Computed values

MS2 predicts that Fe2NiSi (F-43m) (at 10 GPa) has a mean density of states in a window of roughly ±0.2 eV centred on E<sub>F</sub> of 0.543 states/eV per atom, a mean magnitude of the group velocity on the Fermi surface of 4.302 10⁵ m/s, a spin polarization ratio near the Fermi energy of -26.46 % and a maximum local spin moment of 2.585 μB.

PBEsol+U predicts that zinc-blende ZnS (external pressure of 4 GPa) has a calculated band gap of 2.44 eV. Experiment gives ZnS (sphalerite, F-43m) at ambient pressure a band gap of 3.6 eV (at Γ).

MACE-MPA-0 (machine-learned potential) predicts that Ru<sub>2</sub>SiO (P-6m2, no. 187) (remark: without LO-TO splitting) has a top zone-centre optical mode of 428 1/cm.

PBEsol predicts that Ca<sub>2</sub>TeO<sub>5</sub> (C2/c, no. 15) (in the Pb<sub>2</sub>TeO<sub>5</sub> lattice) has an average nearest-neighbor distance of 2.053 Å and a ⟨d⟩ from the Ca site to its 7 NNs of 2.581 Å.

PBE predicts that TlNaTiF6 (F-43m) (on the lattice of KNaTiF6) has a minimum optical phonon frequency ω<sub>min</sub> at the Γ point (imaginary modes negative) of 57.48 1/cm and a direction-averaged optical dielectric constant of 2.495.

PBEsol predicts that IrCoSi<sub>4</sub> (R-3m, no. 166) (external pressure of 1.5 GPa) has a volume per atom of 13.7 Å³/atom.

PBEsol predicts that Ti2TaVO8 (Cmm2) has a mean density of states in a window of roughly ±0.4 eV centred on E<sub>F</sub> of 0.369 states/eV per atom, a spin polarization ratio near the Fermi energy of 81.66 % and a maximum local spin moment of 1.229 μB.

r2SCAN predicts that Zr<sub>2</sub>HfO<sub>6</sub> (P-3m1, no. 164) (external pressure of 7.5 GPa) has a calculated band gap of 3.99 eV.

PBEsol predicts that PbZnSSe (P3m1) has a density ρ of 5.941 g/cc, an average nearest-neighbor distance of 2.503 Å, a unit cell dimension a of 3.897 Å, a lattice parameter c of 8.150 Å and a ⟨d⟩ from the Pb site to its 4 NNs of 2.932 Å.

PET-MAD-S 1.6 (machine-learned potential) gives GeBiSbSe<sub>4</sub> (I-4m2, no. 119) a volume per atom of 27.2 Å³/atom.

WC gives Ge<sub>2</sub>STe (Pm, no. 6) a minimum optical phonon frequency ω<sub>min</sub> at the Γ point (imaginary modes negative) of 54.52 1/cm.

r²SCAN0 gives K<sub>6</sub>MnSe<sub>4</sub> (P6<sub>3</sub>mc, no. 186) (moments aligned ferromagnetically) a net magnetic moment μ of 0.45 μB/atom.

vdW-DF-cx gives α-quartz SiO2 (P3121) an average electron effective mass of 0.50 mₑ. Measurements on SiO2 (amorphous) find an electron mass of 0.5 m_e (film, tunnelling effective mass, thermally grown thin oxide, Fowler-Nordheim tunnelling).

WC predicts that V<sub>2</sub>O<sub>5</sub> (vanadia) (Cm, no. 8) has an average electron effective mass of 3.73 mₑ.

WC+SOC gives L12 PdCu3 (Pm-3m) (-1% biaxial strain in the (001) plane) a mean density of states in a window of roughly ±0.2 eV centred on E<sub>F</sub> of 0.376 states/eV per atom.

PBEsol gives an atomically thin sheet of ZrS<sub>2</sub> (zirconium(IV) sulfide) a valence band maximum below the vacuum level of 6.37 eV.

LAK gives YPtAl (P-62m, no. 189) a calculated band gap of 0.00 eV.

PBEsol predicts that YScInN3 (P3m1) has a unit cell dimension a of 3.322 Å, a lattice parameter c of 7.950 Å, a density ρ of 6.353 g/cc, an average nearest-neighbor distance of 2.306 Å, a shortest Sc nearest-neighbour distance of 2.253 Å and a longest Sc–neighbour distance in the first coordination sphere of 2.317 Å.

PBE gives Ga2NP (P3m1) a formation energy from the elements of -0.17 eV atom⁻¹.

vdW-DF-C09 gives HfZrN2 (P4/nmm) (remark: doubtful: it includes the strain energy of another functional's geometry) a formation energy from the elements of -2.23 eV atom⁻¹.

PBE gives TiAl<sub>3</sub>C<sub>3</sub> (P6<sub>3</sub>/mmc, no. 194) ((0001) in-plane biaxial strain of +1%) (remark: doubtful: the average over energy may be far from the value at the Fermi level itself, and can even change the other way) a mean density of states in a window of roughly ±0.4 eV centred on E<sub>F</sub> of 0.229 states/eV per atom.

WC gives Cd<sub>2</sub>AsCl (R3m, no. 160) ((0001) in-plane biaxial strain of +2.4%) (remark: without LO-TO splitting) a top zone-centre optical mode of 209 1/cm.

LDA predicts that an atomically thin sheet of GeSnS<sub>2</sub>Se<sub>2</sub> (ε<sub>xx</sub> = +2.4%, other strain components zero, x ∥ shortest lattice vector) has a hole effective mass (harmonic mean over directions) of 0.438 mₑ.

PET-MAD-S 1.6 (machine-learned potential) gives Ca3PSb (Pmm2) (-2.25% biaxial strain in the (010) plane) a volume per atom of 33.4 Å³/atom.

PBE predicts that FeCuSi<sub>2</sub> (Pmn2<sub>1</sub>, no. 31) (external pressure of 6 GPa) has a calculated band gap of 0.00 eV.

PBEsol predicts that an atomically thin sheet of Ga<sub>6</sub>TeSe<sub>2</sub>S<sub>3</sub> (uniaxial strain of -0.8% parallel to the shortest primitive vector) has an average electron effective mass of 0.19 mₑ.

r2SCAN gives calcite-type scandium orthoborate (in the InBO<sub>3</sub> lattice) (remark: without LO-TO splitting) a top zone-centre optical mode of 1194 1/cm.

PBEsol predicts that an atomically thin sheet of Hf<sub>4</sub>ZrSe<sub>10</sub> (biaxial strain ε<sub>∥</sub> = +4.8%) has a conduction band minimum below the vacuum level of 4.98 eV.

PBE gives SnCO4 (I-4) (+2.4% biaxial strain in the (001) plane, other dimensions held) a minimum optical phonon frequency ω<sub>min</sub> at the Γ point (imaginary modes negative) of 143.7 1/cm, a direction-averaged optical dielectric constant of 3.404, a polarization-averaged long-wavelength refractive index of 1.845 and an optical birefringence (extraordinary minus ordinary) of 0.002.

rev-vdW-DF2 gives WMo<sub>3</sub>Te<sub>8</sub> (Pmm2, no. 25) a volume per atom of 25.6 Å³/atom.

GW (G0W0 from PBE) predicts that rock-salt AgCl (Fm-3m) (+1.6% biaxial strain in the (111) plane) has a calculated min. direct gap of 4.716 eV. In experiments on unstrained AgCl (Fm-3m), the smallest direct gap is 5.15 eV (single crystal, direct transition at zone centre).

PET-OMAD-S (machine-learned potential) predicts that an atomically thin sheet of Ta<sub>4</sub>SeTe (uniaxial strain of +2.25% in the sheet plane, transverse to the shortest primitive vector) has a strain energy of 5.028 meV/atom and a uniaxial membrane stress (negative in compression) of 3.765 N/m.